DFT results

With optB88-vdW//r2SCAN+rVV10, we obtain for the reaction RuO4 → RuO3* + O* at a full inhibitor layer of (dimethylamino)dimethyl(octyl)silane (bound by SiMe2(nOct)(NMe2) → SiC12H28N* + ½ H2; 1.9 per nm²), less one molecule per cell, on bare (0001) face of ruthenium (1.57 nm² cell) (remark: not checked against measurements; its electronic state is in doubt; the reference layer relaxed to a lower form) an adsorbed-product state energy with respect to the isolated reactants of -5.10 eV.

Calculations on the reaction AlHMe2 → AlMe2* + H* (AlHMe2 = hydridodimethylaluminium) at a full inhibitor layer of butanethiol (bound by BuSH → C4H9S* + ½ H2; 6.1 per nm²) on bare (111) face of copper (1.48 nm² cell) with r2SCAN+rVV10 (remark: not checked against measurements) yield an adsorbed-product state energy with respect to the isolated reactants of 0.57 eV.

Calculations on the reaction O-H* + HfCl4 → O-HfCl3* + HCl at a full inhibitor layer of (dimethylamino)trimethylsilane (bound by SiMe3(NMe2) + H* → SiC3H9* + C2H7N; 2.8 per nm²), less one molecule per cell, on ZnO(0001) (wurtzite, hydroxylated, bridging OH 5.6/nm²) (1.44 nm² cell) with ωB97M-V//r2SCAN+rVV10 (remark: not checked against measurements; the polar slab has an unscreened field) yield an overall reaction energy, separated reactants to separated products of -2.22 eV.

With rev-vdW-DF2//r2SCAN+rVV10, we obtain for the reaction [C6H6N]* + HfCl4 → Cl* + [C6H6N]HfCl3 at a full inhibitor layer of aniline (bound by aniline → C6H6N* + ½ H2; 3.5 per nm²) on O-precovered W(110) (θ = 0.5 ML, threefold hollows, 2×1 structure) (1.70 nm² cell) (remark: not checked against measurements) an overall reaction energy, separated reactants to separated products of 0.71 eV.